Calculations on In replacing Ag (4-fold site) in Ba2Ag3GaSn4 in P-4m2 (1 in 12) with r2SCAN yield an a-axis lattice constant of 4.781 Å, a length of lattice vector c of 11.81 Å, an avg. dopant–NN distance (4 neighbors) of 2.909 Å and a relative change in volume per atom of 0.858 %.
Calculations on Na2Li2RuO4 in C2/m with r2SCAN (remark: not the ground state) yield an a-axis lattice constant of 10.63 Å, a lattice parameter b of 3.175 Å and a length of lattice vector c of 7.530 Å.
With r2SCAN, we obtain for ordered BaIn3.5Al0.5 in P-4m2 an a-axis lattice constant of 4.947 Å and a length of lattice vector c of 12.04 Å.
Calculations on Co replacing Si (site 1 of 3) in pentaniobium trisilicide (Nb5Si3) in Fmmm (1 in 12) with r2SCAN yield an a-axis lattice constant of 9.307 Å, a lattice parameter b of 9.315 Å, a length of lattice vector c of 11.85 Å, an avg. dopant–NN distance (10 neighbors) of 2.755 Å and a relative change in volume per atom of -0.271 %.
With r2SCAN, we obtain for Mg replacing Li (site 2 of 5) in Li4TeO5 in P-1 (1 in 16) an a-axis lattice constant of 5.127 Å, a lattice parameter b of 5.128 Å, a length of lattice vector c of 7.885 Å, an avg. dopant–NN distance (4 neighbors) of 2.058 Å and a relative change in volume per atom of 1.675 %.
Calculations on Sb replacing S in arsenic monosulfide (AsS) in C2/m (1 in 24) with rVV10 yield an a-axis lattice constant of 13.02 Å, a lattice parameter b of 3.470 Å, a length of lattice vector c of 4.335 Å, an avg. dopant–NN distance (2 neighbors) of 2.676 Å and a relative change in volume per atom of 0.682 %.
Calculations on Bi replacing Rh in VRh3 in Pm-3m (1 in 24) with r2SCAN yield an a-axis lattice constant of 3.804 Å, an avg. dopant–NN distance (12 neighbors) of 2.794 Å and a relative change in volume per atom of 2.378 %.
With r2SCAN, we obtain for niobium digermanide (NbGe2) in P3_212 an a-axis lattice constant of 4.980 Å and a length of lattice vector c of 6.775 Å.
Calculations on Pt substituting for Li (10-fold site) in Li4OBr2 in I4/mmm (1 in 36) with HSE06 yield an a-axis lattice constant of 3.909 Å, a length of lattice vector c of 14.25 Å, an avg. dopant–NN distance (2 neighbors) of 1.944 Å and a relative change in volume per atom of 3.461 %.
With r2SCAN, we obtain for Hg replacing Ga in TaCuGa2 in P4/mmm (1 in 16) an a-axis lattice constant of 3.939 Å, a length of lattice vector c of 3.803 Å, an avg. dopant–NN distance (12 neighbors) of 2.799 Å and a relative change in volume per atom of 1.380 %.
Calculations on Mg3Cd3S5Te in Cm with r2SCAN yield an a-axis lattice constant of 15.42 Å, a lattice parameter b of 4.189 Å and a length of lattice vector c of 9.846 Å.
Calculations on Sn substituting for Al (site 3 of 7) in GaAl7Sb8 in P3m1 (1 in 21) with r2SCAN yield an a-axis lattice constant of 4.376 Å, a length of lattice vector c of 28.68 Å, an avg. dopant–NN distance (4 neighbors) of 2.866 Å and a relative change in volume per atom of 1.213 %.
Calculations on Li replacing Al (site 4 of 4) in Mo3Al8 in C2/m (1 in 24) with r2SCAN yield an a-axis lattice constant of 9.158 Å, a lattice parameter b of 3.653 Å, a length of lattice vector c of 9.956 Å, an avg. dopant–NN distance (12 neighbors) of 2.743 Å and a relative change in volume per atom of -0.541 %.
With r2SCAN, we obtain for Zn substituting for Cu in stannite Cu2CdGeSe4 in I-42m (1 in 8) an a-axis lattice constant of 5.804 Å, a length of lattice vector c of 11.15 Å, an avg. dopant–NN distance (4 neighbors) of 2.472 Å and a relative change in volume per atom of 1.719 %.
With r2SCAN, we obtain for Li substituting for Cu in ZrCuGaGe in P4/nmm (1 in 8) an a-axis lattice constant of 3.829 Å, a length of lattice vector c of 9.040 Å, an avg. dopant–NN distance (12 neighbors) of 2.738 Å and a relative change in volume per atom of 0.229 %.
Calculations on Ga substituting for Sn in In3Sn in I4/mmm (1 in 8) with r2SCAN yield an a-axis lattice constant of 4.704 Å, a length of lattice vector c of 9.522 Å, an avg. dopant–NN distance (12 neighbors) of 3.287 Å and a relative change in volume per atom of -1.073 %.
Calculations on Mg2Ir5CuB2 in P4/mbm with r2SCAN yield an a-axis lattice constant of 9.345 Å and a length of lattice vector c of 2.914 Å.
With PBEsol, we obtain for Li replacing Pd in Co2PtPd in P4/mmm (25% Li) an a-axis lattice constant of 2.627 Å, a length of lattice vector c of 14.71 Å, an avg. dopant–NN distance (12 neighbors) of 2.612 Å and a relative change in volume per atom of -1.109 %.
Calculations on PdIn in Pm-3m with PBEsol yield an a-axis lattice constant of 3.247 Å. Experimentally, it has a = 3.22 Å (CsCl type).
With r2SCAN, we obtain for Sn replacing In (site 1 of 4) in In4Al3PAs6 in R3m (1 in 12) an a-axis lattice constant of 4.177 Å, a length of lattice vector c of 71.70 Å, an avg. dopant–NN distance (4 neighbors) of 2.648 Å and a relative change in volume per atom of 0.834 %.
Calculations on Se replacing Sn in inverse perovskite Sr3SnO (1 in 8) with r2SCAN yield an a-axis lattice constant of 5.132 Å, an avg. dopant–NN distance (12 neighbors) of 3.689 Å and a relative change in volume per atom of -0.915 %.
Calculations on C replacing N (4-fold site) in Ca2VN3 in Cmc2_1 (1 in 18) with HSE06 yield an a-axis lattice constant of 10.95 Å, a lattice parameter b of 6.380 Å, a length of lattice vector c of 5.190 Å, an avg. dopant–NN distance (2 neighbors) of 1.895 Å and a relative change in volume per atom of 0.864 %.
With r2SCAN, we obtain for Ni replacing Ga in wurtzite gallium phosphide in P6_3mc (1 in 18) an a-axis lattice constant of 3.829 Å, a length of lattice vector c of 6.309 Å, an avg. dopant–NN distance (4 neighbors) of 2.237 Å and a relative change in volume per atom of -1.157 %.
Calculations on beta-tin in I4_1/amd with r2SCAN yield an a-axis lattice constant of 5.850 Å, a length of lattice vector c of 3.227 Å, a density of 7.139 g/cc, a ⟨dNN⟩ of 3.034 Å and a mean separation ⟨d⟩ between tin and its 6 closest neighbors of 3.099 Å. In experiments on Sn (I41/amd), a = 5.83 Å (β) and the density is 7.29 g/cm³ (β (white, body-centred tetragonal)).